HSE06 hybrid DFT predicts that Cl on Te's site in ZnTe (space group F-43m) has a minimum Cl–Zn interatomic distance in charge state +1 of 2.52 angstrom, a Δr(Cl) from the lattice site, q = +1 of 0.25 angstrom, a minimum Cl–Zn interatomic distance in charge state -1 of 2.38 angstrom and a Δr(Cl) from the lattice site, q = -1 of 0.85 angstrom.
DD-RSH-CAM gives Cl_O in zincite (zinc(II) oxide) a minimum Cl–Zn interatomic distance in charge state +1 of 2.34 angstrom and a Δr(Cl) from the lattice site, q = +1 of 0.05 angstrom.